formula  system  theory  remark  result
a Si vacancy near the interface of SiO2 on the polar faces of 4H-SiC (model 4)  6.4 Å into the 4H-SiC from interface 2, the C face, (000-1), of 4H-SiC against SiO2, at a site bonded to 4 C  r²SCAN  one site in one model; the defect moves or rebonds away from this site; the same calculation in HSE06 missed its lab check  (+2/+1) charge transition level above the VBM of 4H-SiC 0.86 eV
missing Si atom near the Al₂O₃/4H-SiC(0001) interface  4H-SiC(0001) Si face against Al₂O₃, interface 1, 3.3 Å into the 4H-SiC, 4 C nearest neighbours  HSE06  one site in one model; one charge is only metastable; this method missed its lab check  (-3/-4) charge transition level above the VBM of 4H-SiC 3.27 eV; -3/-4 defect level measured down from the conduction-band bottom of 4H-SiC -0.14 eV; -3/-4 trap level above the valence band edge of amorphous Al₂O₃ 4.82 eV; (-3/-4) charge transition level below the CBM of amorphous Al₂O₃ 0.62 eV